Calculations on Be3N2 (Ia-3) with r²SCAN+rVV10 yield a shear modulus of 202 GPa and a Young's modulus of 467 GPa.

With a learned potential, quasi-harmonic to first order, on a structure that the potential relaxed and DFT didn't, we obtain for DyCoB4 (Pbam, No. 55) a mean linear thermal expansion at 300 K by a learned potential of 6.7 10⁻⁶/K, a mean linear thermal expansion from 300 to 1000 K by a learned potential of 8.6 10⁻⁶/K, a mean Grüneisen parameter at 300 K by a learned potential of 1.41, a thermal pressure coefficient at 300 K by a learned potential of 4.09 MPa/K, a thermal expansion along a at 300 K by a learned potential of 4.7 10⁻⁶/K and a thermal expansion along b at 300 K by a learned potential of 4.7 10⁻⁶/K.

With DFT (PBEsol), we obtain for B2 PdBe (Pm-3m) a resistivity at 300 K of a square wire 8 nm wide of 24.2 μΩ cm.

Calculations on Sr4Rh (Cmce, No. 64) with r²SCAN+rVV10 yield an energy of formation of -0.14 eV per atom.